LiF (Fm-3m), Cd substituting for Li, 1 in 16
functional: PBEsol
energy of substitution: 6.08 eV

TaNb2C3 (P2/m), Ti substituting for Ta, 1 in 4
functional: PBEsol
energy of substitution: -0.70 eV